r²SCAN predicts that double perovskite Sr$_2$CaWO$_6$ in P2$_1$/c, #14 (temperature: 600 K) has an upper cut-off frequency enclosing 50% of the integrated spectral thermal conductivity κ(ω) for 100 nm grains of 62 cm^-1 and an upper cut-off frequency enclosing 90% of the integrated spectral thermal conductivity κ(ω) for 100 nm grains of 262 cm^-1.
r2SCAN+rVV10 gives Sr2MgSb2 in Cmc21 (at 600 K) an upper cut-off frequency enclosing 50% of the integrated spectral thermal conductivity κ(ω) for 100 nm grains of 43 cm^-1 and an upper cut-off frequency enclosing 90% of the integrated spectral thermal conductivity κ(ω) for 100 nm grains of 93 cm^-1.
r²SCAN predicts that NiCr$_2$Se$_4$ in C2/m, #12 (temperature: 600 K) has an upper cut-off frequency enclosing 50% of the integrated spectral thermal conductivity κ(ω) for 100 nm grains of 72 cm^-1 and an upper cut-off frequency enclosing 90% of the integrated spectral thermal conductivity κ(ω) for 100 nm grains of 141 cm^-1.
r²SCAN predicts that Cu$_2$CdSiSe$_2$S$_2$ in Fmm2, #42 (temperature: 300 K) has an upper cut-off frequency enclosing 50% of the integrated spectral thermal conductivity κ(ω) for 100 nm grains of 41 cm^-1 and an upper cut-off frequency enclosing 90% of the integrated spectral thermal conductivity κ(ω) for 100 nm grains of 81 cm^-1.
r2SCAN+U predicts that inverse spinel NiGa$_2$O$_4$ in Imma, #74 (temperature: 300 K) has an upper cut-off frequency enclosing 50% of the integrated spectral thermal conductivity κ(ω) for 100 nm grains of 115 cm^-1 and an upper cut-off frequency enclosing 90% of the integrated spectral thermal conductivity κ(ω) for 100 nm grains of 270 cm^-1.
r²SCAN predicts that Be$_2$PN$_3$ in Cmc2$_1$, #36 (temperature: 300 K) has an upper cut-off frequency enclosing 50% of the integrated spectral thermal conductivity κ(ω) for 100 nm grains of 280 cm^-1 and an upper cut-off frequency enclosing 90% of the integrated spectral thermal conductivity κ(ω) for 100 nm grains of 524 cm^-1.
r²SCAN gives Sr$_2$P$_2$TeO$_9$ in P-1, #2 (temperature: 600 K) an upper cut-off frequency enclosing 50% of the integrated spectral thermal conductivity κ(ω) for 100 nm grains of 49 cm^-1 and an upper cut-off frequency enclosing 90% of the integrated spectral thermal conductivity κ(ω) for 100 nm grains of 314 cm^-1.
r2SCAN+U gives FeRhF6 in R-3 (at 300 K) an upper cut-off frequency enclosing 50% of the integrated spectral thermal conductivity κ(ω) for 100 nm grains of 88 cm^-1 and an upper cut-off frequency enclosing 90% of the integrated spectral thermal conductivity κ(ω) for 100 nm grains of 212 cm^-1.
r2SCAN+U gives BiMnSbO$_6$ in P-31c, #163 (temperature: 600 K) an upper cut-off frequency enclosing 50% of the integrated spectral thermal conductivity κ(ω) for 100 nm grains of 89 cm^-1 and an upper cut-off frequency enclosing 90% of the integrated spectral thermal conductivity κ(ω) for 100 nm grains of 361 cm^-1.
r²SCAN gives Y$_2$CSe in R3m, #160 (temperature: 600 K) an upper cut-off frequency enclosing 50% of the integrated spectral thermal conductivity κ(ω) for 100 nm grains of 106 cm^-1 and an upper cut-off frequency enclosing 90% of the integrated spectral thermal conductivity κ(ω) for 100 nm grains of 187 cm^-1.
r2SCAN+rVV10 predicts that CdSiSb2 in I-42d (at 600 K) has an upper cut-off frequency enclosing 50% of the integrated spectral thermal conductivity κ(ω) for 100 nm grains of 44 cm^-1 and an upper cut-off frequency enclosing 90% of the integrated spectral thermal conductivity κ(ω) for 100 nm grains of 109 cm^-1.
r²SCAN gives CaZr$_2$TeO$_8$ in Cmmm, #65 (temperature: 300 K) an upper cut-off frequency enclosing 50% of the integrated spectral thermal conductivity κ(ω) for 100 nm grains of 103 cm^-1 and an upper cut-off frequency enclosing 90% of the integrated spectral thermal conductivity κ(ω) for 100 nm grains of 287 cm^-1.
r2SCAN+U gives CaLaFeTaO$_6$ in Pc, #7 (temperature: 300 K) an upper cut-off frequency enclosing 50% of the integrated spectral thermal conductivity κ(ω) for 100 nm grains of 59 cm^-1 and an upper cut-off frequency enclosing 90% of the integrated spectral thermal conductivity κ(ω) for 100 nm grains of 280 cm^-1.
r2SCAN+U gives hexagonal perovskite RbNiCl$_3$ (temperature: 300 K) an upper cut-off frequency enclosing 50% of the integrated spectral thermal conductivity κ(ω) for 100 nm grains of 100 cm^-1 and an upper cut-off frequency enclosing 90% of the integrated spectral thermal conductivity κ(ω) for 100 nm grains of 199 cm^-1.
r2SCAN+rVV10 predicts that BaSrTeSe in R3m, #160 (temperature: 600 K) has an upper cut-off frequency enclosing 50% of the integrated spectral thermal conductivity κ(ω) for 100 nm grains of 55 cm^-1 and an upper cut-off frequency enclosing 90% of the integrated spectral thermal conductivity κ(ω) for 100 nm grains of 97 cm^-1.
r²SCAN predicts that CaSeO$_4$ in Cmce, #64 (temperature: 600 K) has an upper cut-off frequency enclosing 50% of the integrated spectral thermal conductivity κ(ω) for 100 nm grains of 66 cm^-1 and an upper cut-off frequency enclosing 90% of the integrated spectral thermal conductivity κ(ω) for 100 nm grains of 207 cm^-1.
r²SCAN predicts that BiAsO4 in I41/a (at 300 K) has an upper cut-off frequency enclosing 50% of the integrated spectral thermal conductivity κ(ω) for 100 nm grains of 89 cm^-1 and an upper cut-off frequency enclosing 90% of the integrated spectral thermal conductivity κ(ω) for 100 nm grains of 374 cm^-1.
r²SCAN gives RuAsP in Pmn2$_1$, #31 (temperature: 300 K) an upper cut-off frequency enclosing 50% of the integrated spectral thermal conductivity κ(ω) for 100 nm grains of 134 cm^-1 and an upper cut-off frequency enclosing 90% of the integrated spectral thermal conductivity κ(ω) for 100 nm grains of 232 cm^-1.
r²SCAN predicts that Gd$_3$AlCrS$_7$ in P1, #1 (temperature: 300 K) has an upper cut-off frequency enclosing 50% of the integrated spectral thermal conductivity κ(ω) for 100 nm grains of 38 cm^-1 and an upper cut-off frequency enclosing 90% of the integrated spectral thermal conductivity κ(ω) for 100 nm grains of 97 cm^-1.
r²SCAN predicts that Sm3FeAlS7 in P63 (at 300 K) has an upper cut-off frequency enclosing 50% of the integrated spectral thermal conductivity κ(ω) for 100 nm grains of 40 cm^-1 and an upper cut-off frequency enclosing 90% of the integrated spectral thermal conductivity κ(ω) for 100 nm grains of 178 cm^-1.
r2SCAN+U predicts that Fe$_6$O$_7$F$_5$ in C2, #5 (temperature: 300 K) has an upper cut-off frequency enclosing 50% of the integrated spectral thermal conductivity κ(ω) for 100 nm grains of 95 cm^-1 and an upper cut-off frequency enclosing 90% of the integrated spectral thermal conductivity κ(ω) for 100 nm grains of 251 cm^-1.
r²SCAN gives CeSF in P4/nmm, #129 (temperature: 300 K) an upper cut-off frequency enclosing 50% of the integrated spectral thermal conductivity κ(ω) for 100 nm grains of 82 cm^-1 and an upper cut-off frequency enclosing 90% of the integrated spectral thermal conductivity κ(ω) for 100 nm grains of 217 cm^-1.
r²SCAN predicts that Tb$_3$Si$_2$S$_8$I in C2/c, #15 (temperature: 300 K) has an upper cut-off frequency enclosing 50% of the integrated spectral thermal conductivity κ(ω) for 100 nm grains of 38 cm^-1 and an upper cut-off frequency enclosing 90% of the integrated spectral thermal conductivity κ(ω) for 100 nm grains of 199 cm^-1.
r2SCAN+rVV10 gives MgCd$_4$Te$_5$ in R3m, #160 (temperature: 300 K) an upper cut-off frequency enclosing 50% of the integrated spectral thermal conductivity κ(ω) for 100 nm grains of 34 cm^-1 and an upper cut-off frequency enclosing 90% of the integrated spectral thermal conductivity κ(ω) for 100 nm grains of 84 cm^-1.